DFT results

Task: estimate the DFT (r2SCAN) result for YScCu4 (Immm).
Answer: mean Bader charge (Y) 1.66 e, mean Bader charge (Sc) 1.59 e and mean Bader charge (Cu) -0.81 e

Q: What does r²SCAN+rVV10 give for IrKH2Cl8 (P-1)?
A: The mean Bader charge (K) is 0.89 e, the mean Bader charge (Ir) is 1.38 e, the mean Bader charge (H) is 0.37 e and the mean Bader charge (Cl) is -0.38 e.

Task: estimate the DFT (r2SCAN) result for Al5Pd3Sr2 (Ibam).
Answer: mean Bader charge (Sr) 1.34 e, mean Bader charge (Pd) -2.25 e and mean Bader charge (Al) 0.81 e

Q: What does DFT (r2SCAN) give for Y6C2AsS3 (C2/m)?
A: The mean Bader charge (Y) is 1.84 e, the mean Bader charge (C) is -2.32 e, the mean Bader charge (As) is -1.85 e and the mean Bader charge (S) is -1.52 e.

Q: What does DFT (r2SCAN) give for GaNi7Ca2P3 (I-4m2)?
A: The mean Bader charge (Ca) is 1.38 e, the mean Bader charge (Ni) is -0.10 e, the mean Bader charge (Ga) is 0.37 e and the mean Bader charge (P) is -0.82 e.

Q: What does DFT (r2SCAN) give for Ba6IrPdAu2 (R3)?
A: The mean Bader charge (Ba) is 1.06 e, the mean Bader charge (Ir) is -1.99 e, the mean Bader charge (Pd) is -1.55 e and the mean Bader charge (Au) is -1.40 e.

Q: What does DFT (r2SCAN) give for PbBe2P2O8 (P21/c)?
A: The mean Bader charge (Pb) is 1.57 e, the mean Bader charge (Be) is 1.77 e, the mean Bader charge (P) is 3.90 e and the mean Bader charge (O) is -1.61 e.

Q: What does r²SCAN+rVV10 give for cadmium hydroxide chloride (P63mc)?
A: The mean Bader charge (Cd) is 1.31 e, the mean Bader charge (O) is -1.22 e, the mean Bader charge (H) is 0.59 e and the mean Bader charge (Cl) is -0.68 e.

Q: What does r²SCAN+rVV10 give for Ga4SnTe7 (Pmn21)?
A: The mean Bader charge (Ga) is 0.67 e, the mean Bader charge (Sn) is 0.68 e and the mean Bader charge (Te) is -0.48 e.

Task: estimate the DFT (r2SCAN) result for ZnAu3La2Ge4 (P-4m2).
Answer: mean Bader charge (La) 1.62 e, mean Bader charge (Au) -1.00 e, mean Bader charge (Zn) 0.14 e and mean Bader charge (Ge) -0.09 e

Q: What does DFT (r2SCAN) give for Ir3RhY2Ge4 (P-4m2)?
A: The mean Bader charge (Y) is 1.83 e, the mean Bader charge (Rh) is -0.61 e, the mean Bader charge (Ir) is -1.35 e and the mean Bader charge (Ge) is 0.25 e.

Task: estimate the DFT (r2SCAN) result for VTi3Mg2S8 (Cm).
Answer: mean Bader charge (Mg) 1.67 e, mean Bader charge (Ti) 1.79 e, mean Bader charge (V) 1.43 e and mean Bader charge (S) -1.27 e

Q: What does DFT (r2SCAN) give for WHoO4Br (P-1)?
A: The mean Bader charge (Ho) is 2.26 e, the mean Bader charge (W) is 3.01 e, the mean Bader charge (O) is -1.14 e and the mean Bader charge (Br) is -0.70 e.

Q: What does DFT (r2SCAN) give for Zn4Fe3 (P63/m)?
A: The mean Bader charge (Fe) is 0.06 e and the mean Bader charge (Zn) is -0.04 e.

Q: What does DFT (r2SCAN) give for Ti4C3N (R-3m)?
A: The mean Bader charge (Ti) is 1.82 e, the mean Bader charge (C) is -1.84 e and the mean Bader charge (N) is -1.74 e.

Q: What does DFT (r2SCAN) give for sodium cyanide phase III?
A: The mean Bader charge (Na) is 0.89 e, the mean Bader charge (C) is 0.71 e and the mean Bader charge (N) is -1.60 e.

Q: What does DFT (r2SCAN) give for Ti3Sn2O10 (Cmm2)?
A: The mean Bader charge (Ti) is 2.39 e, the mean Bader charge (Sn) is 2.62 e and the mean Bader charge (O) is -1.24 e.

Task: estimate the r²SCAN+rVV10 result for Bi4SnY5 (I4/m).
Answer: mean Bader charge (Y) 1.68 e, mean Bader charge (Sn) -1.81 e and mean Bader charge (Bi) -1.65 e

Q: What does DFT (r2SCAN) give for RuY2LaSr (P4/mmm)?
A: The mean Bader charge (Sr) is 0.97 e, the mean Bader charge (La) is 0.70 e, the mean Bader charge (Y) is 0.67 e and the mean Bader charge (Ru) is -3.03 e.

Q: What does DFT (r2SCAN) give for Ni4Zr2ScGe4 (Immm)?
A: The mean Bader charge (Sc) is 1.55 e, the mean Bader charge (Zr) is 1.62 e, the mean Bader charge (Ni) is -0.42 e and the mean Bader charge (Ge) is -0.78 e.

Task: estimate the DFT (r2SCAN) result for GaCo8Fe4Si3 (R-3m).
Answer: mean Bader charge (Fe) 0.45 e, mean Bader charge (Co) -0.28 e, mean Bader charge (Ga) 0.20 e and mean Bader charge (Si) 0.09 e

Task: estimate the DFT (r2SCAN) result for MgMoB4 (Immm).
Answer: mean Bader charge (Mg) 1.69 e, mean Bader charge (Mo) 1.00 e and mean Bader charge (B) -0.67 e

Q: What does r²SCAN+rVV10 give for SnMnBa2Te5 (Cmc21)?
A: The mean Bader charge (Ba) is 1.40 e, the mean Bader charge (Mn) is 1.00 e, the mean Bader charge (Sn) is 0.77 e and the mean Bader charge (Te) is -0.91 e.

Task: estimate the DFT (r2SCAN) result for GaAuSi (C2/m).
Answer: mean Bader charge (Au) -1.04 e, mean Bader charge (Ga) 0.53 e and mean Bader charge (Si) 0.51 e